Computed values

- Cu in Fm-3m, kink in a close-packed, triangular-microfaceted step of type B bounding the (111) terrace, from the unreconstructed (13 15 7) vicinal surface, kink spacing 8.8 Å, terrace width 7.3 Å: PBEsol reduction in kink energy due to relaxation 30 meV, excess broken bonds per kink over a straight step (bond length ≤ 3.03 Å) 1